First-principles data

At the DFT-PBEsol level, PbCdSe2 (Pmn21) shows a calculated Eg^dir of 0.954 eV.
According to HSE06@PBE, the (110) surface plane of 3C-SiC (F-43m) (9.2-Å-thick slab passivated with hydrogen) has a calculated Eg^dir of 2.984 eV. When bulk SiC (cubic, F-43m) is measured, the smallest direct gap is 6.0 eV (300 K).